DFT results

- a-SiO2 with a surface OH coverage of 4.1 per nm², tetraisopropoxohafnium adsorbed on a full inhibitor layer of acetic acid (bound by AcOH + OH* → C2H3O2* + H2O; 3.4 per nm²), less one molecule per cell,, 1.45 nm² cell: ωB97M-V//r2SCAN+rVV10 (remark: not checked against measurements; one patch of a glass that a learned potential made; the slab has a lower form) molecular ΔE_ads (negative for binding) -1.90 eV
- clean W(110) surface, 1,2,4-triazole adsorbed, 1.13 nm² cell: r2SCAN+rVV10 molecular ΔE_ads (negative for binding) -2.57 eV
- amorphous Si3N4 with surface densities of 4.3 NH2 and 4.3 NH per nm², dichlorobis(cyclopentadienyl)hafnium adsorbed on a full inhibitor layer of acetylacetone (enol) (bound by Hacac + NH2* → C5H7O2* + NH3; 3.4 per nm²), 1.16 nm² cell: HSE06-D3(BJ)//r2SCAN+rVV10 (remark: not checked against measurements; one patch of a glass that a learned potential made; the slab has a lower form) molecular ΔE_ads (negative for binding) -0.81 eV